Calculated properties

* Rb2K2RhO4 [C2/m]: DFT-r2SCAN number of electrons in occupied 2p states per O atom 5.1, normalized first moment of the occupied O 2p projected density of states about the VBM -1.97 eV
* Ca16Mg12Zn intermetallic [Cm]: DFT-r2SCAN shortest Mg–Mg distance 3.07 Å, minimum Mg–Zn interatomic distance 3.13 Å, minimum Ca–Zn interatomic distance 3.22 Å, minimum Ca–Mg interatomic distance 3.38 Å, shortest Ca–Ca distance 3.47 Å